DFT results

* Ca₂Mg₂AsSe₂Cl in #44: PBEsol+D3 volume 22.7 A^3/atom